Simulation summary

Crystal & System & Functional & Remark & Stable charge from the valence band maximum to the conduction band minimum of GaN [e] \\
\hline
O on N's site near the interface of Si3N4 on the polar faces of GaN & 1.4 Å into the GaN from interface 1, the Ga face, (0001), of GaN against Si3N4 & hybrid DFT (HSE06) & one site in one model; shallow levels aren't counted & 1 \\
Ge on Ga's site near the interface of Al2O3 on GaN(0001) & 3.5 Å into the GaN from interface 1, the Ga face, (0001), of GaN against Al2O3 & TASK & one site in one model; shallow levels aren't counted & 1 \\